crystal & space group & functional & ΔH$_{f}$ [eV atom⁻¹] \\
\hline
AlLiSiS$_{4}$ & C222$_{1}$, No. 20 & r2SCAN+rVV10 & -1.1 \\
Cd$_{2}$HgTe$_{2}$Se & Cmc2$_{1}$, No. 36 & r2SCAN+rVV10 & -0.4 \\
BeSiP2 & I-42d & HSE06 & -0.5 \\
ZnNiGe2O6 & R3 & r2SCAN+U & -1.8 \\
ZnGa3SnN5 & P21 & r²SCAN & -0.4 \\
Ir$_{2}$Rh$_{3}$Sr$_{2}$B$_{4}$ & Cmmm, No. 65 & r²SCAN & -0.6 \\
PdKF$_{5}$ & P2$_{1}$2$_{1}$2$_{1}$, No. 19 & r²SCAN & -2.0 \\
BaSrCeO4 & Pmc21 & r²SCAN & -3.3 \\
V12Co2GaSi & Fm-3 & r²SCAN & -0.3 \\
Ni$_{3}$CuO$_{4}$ & P4$_{1}$22, No. 91 & r2SCAN+U+rVV10 & -1.1 \\
CsSi$_{8}$H & P2$_{1}$/m, No. 11 & r²SCAN & 0.0 \\
ZrNi$_{6}$O$_{8}$ & Fm$\bar{3}$m, No. 225 & r²SCAN & -1.6 \\
La$_{6}$Sr$_{21}$O$_{26}$ & Imm2, No. 44 & r²SCAN & -2.9 \\
La$_{4}$O$_{7}$Se$_{2}$ & P$\bar{1}$, No. 2 & r²SCAN & -3.0 \\
ZnCoS2 & Pmc21 & r2SCAN+rVV10 & -0.7 \\
InSb$_{2}$Se$_{2}$S$_{2}$Cl & C2/m, No. 12 & r2SCAN+rVV10 & -0.6 \\